Simulation summary

* AlMe2Cl adsorbed on Ru(0001), with a quarter layer of O in hcp hollows (2×2), adsorbed without dissociation, 0.99/nm²: vdW-DF2 (remark: not checked against measurements) binding energy relative to ½ (Me2AlCl)2 in the gas phase (negative = more stable than the free molecule) -1.23 eV
* polar Pca2₁ phase of HfO<sub>2</sub> with 12.5 cat.% Al and compensating vacancies on 3.12% of O sites, (001) layer strained biaxially by -2%, random alloy modelled by a single Hf<sub>28</sub>Al<sub>4</sub>O<sub>62</sub> SQS, no domain walls, long axis as 1 and polarization direction as 3, fluorite taken as the nonpolar reference: PBEsol (remark: not checked against measurements; a more distorted form of the stress-free polar phase is lower) d<sub>33</sub>,f along the film normal -4.69 pm/V
* MoO(CH<sub>2</sub>CHCH<sub>2</sub>)* → Mo(CH<sub>2</sub>CHCH<sub>2</sub>)* + O* on Mo(321): harmonic transition-state theory on r2SCAN+rVV10//rev-vdW-DF2 (remark: the same calculation in rev-vdW-DF2 missed its lab check on barriers) log10(k<sub>1</sub>/s⁻¹), forward step, T = 200 °C 7.6, log10(k<sub>1</sub>/s⁻¹), forward step, T = 300 °C 8.5, log10(k<sub>1</sub>/s⁻¹), forward step, T = 400 °C 9.2, common logarithm of the rate constant of the back reaction in s⁻¹ per site, at 300 °C and unit coverages 7.0
* gas-phase dissociation InMe(OAc) → InMe + OAc: CCSD(T)//ωB97X-D3(BJ) (remark: not checked against measurements) bond dissociation energy at 0 K 2.93 eV
* HfCl<sub>3</sub>(PH<sub>3</sub>)⁻ formation by electron attachment to gas-phase HfCl<sub>4</sub>(PH<sub>3</sub>) with loss of a neutral chlorine atom: B2GP-PLYP-D3(BJ)//ωB97X-D3(BJ) (remark: not checked against measurements; a ground state's spin is unsure) thermochemical threshold E<sub>th</sub>(0 K) 4.17 eV
* electron-induced dipolar dissociation of gaseous WSCl<sub>2</sub> into Cl⁻ and WSCl⁺: r2SCAN-D4//ωB97X-D3(BJ) (remark: not checked against measurements; a ground state's spin is unsure) thermochemical threshold E<sub>th</sub>(0 K) 9.27 eV
* gas-phase dissociation P(SH)3⁻ (in loosely held pieces) → P(SH)2 + SH⁻: ωB97M-V//ωB97X-D3(BJ) (remark: not checked against measurements) dissociation energy at 0 K 1.51 eV
* an extra Zn atom in amorphous sp²-bonded BN, charge 0, mean over cells' lowest sites: HSE06 on r2SCAN geometries (remark: not checked against measurements; the glass is a bond-switching model; the glass settled further in some cells) insertion energy relative to an isolated Zn atom -1.38 eV
* CH3C(CH3)N adsorbed on N/Ti-terminated TiN(100): r2SCAN+rVV10//rev-vdW-DF2 (remark: the same calculation in rev-vdW-DF2 missed its lab check) reaction energy to form it from the gases CH<sub>4</sub>, NH<sub>3</sub> and H<sub>2</sub> 2.80 eV
* SrTiO<sub>3</sub> (perovskite, 8 f.u. cell, 1 Ba in place of Sr), stress-free, space group R3, pseudocubic axes a ≤ b ≤ c, single domain at 0 K and fixed strain: PBEsol (remark: the same calculation in r2SCAN+rVV10 missed its lab check; a very soft mode makes the permittivity uncertain along one axis; functionals disagree over twofold along one direction; functionals disagree on how polar it is; the cell is polar, so this may be a frozen ferroelectric's response; its symmetry isn't settled; omits the quantum motion that keeps real SrTiO3 non-polar) mean zero-frequency dielectric permittivity ε(0) 231, static dielectric constant along a 231, static dielectric constant along b 231, static dielectric constant along c 231
* the gas-phase dissociative electron attachment e⁻ + C7F8 → C7F7 (SMILES F[C](F)c1c(F)c(F)c(F)c(F)c1F) + F⁻, parent molecule: octafluorotoluene: r2SCAN-D4//ωB97X-D3(BJ) (remark: not checked against measurements) thermochemical threshold E<sub>th</sub>(0 K) 1.54 eV
* amorphous HfO<sub>2</sub> film with TaN(001) top and bottom electrodes and 4.8 × 10¹⁴ cm⁻² of extra oxygen, Ta atom (bonded to 5 N at 1.98 to 2.40 Å and 1 O at 2.23 Å; 2.0 Å from the defect's centre; in the electrode's outer plane) at an O vacancy (2.0 Å into the amorphous HfO2 from the electrode's outer plane) in a stack: PBEsol ΔSCF on r2SCAN geometries (remark: atoms' shifts narrowly missed their lab check; one small model of the interface; the stack has a lower, rebuilt form; includes a wider rearrangement of the stack; atoms move off their sites; a lower structure may be missing) Ta 4f binding energy shift with respect to the same atom without the defect 0.00 eV, initial-state Ta 4f binding energy shift relative to the same atom in the defect-free structure -0.03 eV, final-state (screening) contribution to the Ta 4f binding energy shift relative to the same atom in the defect-free structure 0.03 eV
* zirconium disilicide (ZrSi<sub>2</sub>) in #63, randomly distributed Zr_Si substitutional defects, 5.9 defects per 100 lattice sites, i.e. 9% of the Si sublattice, static lattice, directionally averaged: r2SCAN + Kubo-Greenwood on PBEsol geometries (remark: not checked against measurements; the lattice partly rebuilt itself on relaxing) residual (zero-temperature) resistivity 189 micro-ohm cm, specific residual resistivity of the defects ρ<sub>0</sub>/c 32 μΩ cm per % of sites
* α-AlF<sub>3</sub>(01-12) at its fivefold-coordinated site, reaction Al* + F* + SiH4(g) → AlH* + SiH3F(g) at a top Al atom (originally bonded to 5 F), 1.92 nm² surface cell: rev-vdW-DF2//r2SCAN+rVV10 (remark: not checked against measurements; a state may be metastable) energy of reaction for ligand uptake 1.05 eV
* the gas-phase dissociative ionization e⁻ + Mg(O2CH) → Mg⁺ + O2CH + 2 e⁻: B2GP-PLYP-D3(BJ)//ωB97X-D3(BJ) (remark: not checked against measurements) thermochemical threshold E<sub>th</sub>(0 K) 11.42 eV
* compressively strained SiO<sub>2</sub>/Si(001) (1.5% biaxial), O vacancy (charge 0; 0.4 Å into the Si from the interface; nearest its centre are Si at 1.3 Å, Si at 1.4 Å and O at 2.4 Å) in a stack: PBEsol on HSE06 geometries (remark: atoms' shifts narrowly missed their lab check; one small model of the interface) initial-state Si 2p binding energy shift due to the defect, for a single atom 1.3 Å from the defect centre -0.02 eV, initial-state Si 2p binding energy shift due to the defect, for a single atom 1.4 Å from the defect centre -0.05 eV, initial-state ΔBE(O 1s) due to the defect (avg. of 2 atoms, 2.4 Å from defect center) 0.10 eV, initial-state O 1s binding energy shift due to the defect, for a single atom 3.0 Å from the defect centre 0.05 eV, initial-state Si 2p binding energy shift due to the defect, for a single atom 3.0 Å from the defect centre 0.09 eV, initial-state Si 2p binding energy shift due to the defect, for a single atom 3.1 Å from the defect centre 0.10 eV
* CH<sub>2</sub>NH* → CH<sub>2</sub>N* + H* on Cu(111): harmonic transition-state theory on rev-vdW-DF2 (remark: this method missed its lab check on barriers) log10(k<sub>1</sub>/s⁻¹), forward step, T = 200 °C 0.6, log10(k<sub>1</sub>/s⁻¹), forward step, T = 300 °C 2.7, log10(k<sub>1</sub>/s⁻¹), forward step, T = 400 °C 4.2, common logarithm of the rate constant of the back reaction in s⁻¹ per site, at 300 °C and unit coverages 3.9, log₁₀ of the surface reaction probability per collision from the gas phase at 300 °C -7.2
* the reaction CH3CHCH2* → CH3CHCH* + H* on Mo/Si-terminated tetragonal MoSi2(110): rev-vdW-DF2 C-H bond length in the transition state (breaking bond) 1.76 Å, imaginary frequency of the transition state (magnitude, rigid slab) 786 1/cm, net charge on the adsorbate at the saddle point (Bader partitioning) -1.62 e, ZPVE correction to the forward barrier height -0.14 eV
* the reaction MoOCl2* → MoCl2* + O* on Si-terminated Mo3Si(110): RPBE//rev-vdW-DF2 (remark: this method puts whole depositions too far uphill) reaction energy for separately adsorbed reactants and products 0.13 eV
* aqueous cleavage of the Si-O bond of SiH-O at a corner of the cage Si4O6, whose other corners bear H (a cluster model of hydrogen silsesquioxane) by HF with H3O⁺, reactants plus 3 explicit H2O, preformed etchant complex conc. 1 M, associative mechanism: ωB97M-V/SMD//B3LYP-D4 (remark: this method missed its lab check; the change with temperature is unreliable) Gibbs free energy of activation ΔG‡ at 80 °C for the greatest climb from the reactants or any previously reached minimum 56.2 kJ mol⁻¹, log10 of the reaction rate per bond in 1/s from the Eyring equation at 80 °C with the preassociated etchant complex at 1 M 4.6
* H2O impurity (one molecule, intact or as two OH) in amorphous InGaZnO<sub>4</sub> from a 270 K/ps quench, at a site beside a void where it rests at charge 0 as two hydroxyls, with O bonded to Ga at 1.99 Å, Zn at 2.02 Å, Zn at 2.03 Å, and O bonded to Ga at 2.03 Å, In at 2.26 Å, In at 2.46 Å, Fermi level at the conduction band minimum, against water vapour: DD-PBE0 (remark: a learned potential made the glass; not checked against measurements, and a related check on crystals missed; without dispersion; one site in one model) energy required to form the defect in charge state 0 -1.39 eV
* amorphous InGaZnO_x (In/Ga/Zn molar ratio 5/1/6), O atom (neighbours Zn at 2.07 Å (which has 5 O), In at 2.12 Å (5 O), Zn at 2.13 Å (4 O), In at 2.19 Å (5 O); 2.44 Å from the defect) at an O vacancy holding one H (charge +1; as H on metal; the missing O was bonded to 1 In and 3 Zn; nearest metals Zn at 1.8 Å, In at 2.1 Å, Zn at 2.4 Å, Zn at 2.4 Å and In at 3.6 Å): HSE06 on r2SCAN geometries (remark: such values missed their lab check; a learned potential made the glass) ¹⁷O C_Q -3.13 MHz, η (EFG) 0.46
* MoOCl<sub>2</sub>⁻ formation by electron attachment to gas-phase MoOCl<sub>3</sub> with loss of a neutral chlorine atom: r2SCAN-D4//ωB97X-D3(BJ) (remark: not checked against measurements) thermochemical threshold E<sub>th</sub>(0 K) 1.66 eV
* HfI<sub>4</sub> adsorbed on amorphous SiO<sub>2</sub> with 2.1 OSiMe3 and 2.1 OH per nm², adsorbed without dissociation, 0.69/nm²: r2SCAN+rVV10 (remark: distant slab atoms move, so it may depend on the cell's size; one small patch, and a learned potential made the glass; the surface is metastable, as it has a lower form) Bader net charge on the adsorbed molecule or its fragments 0.03 e, change in vacuum level on adsorption 0.83 eV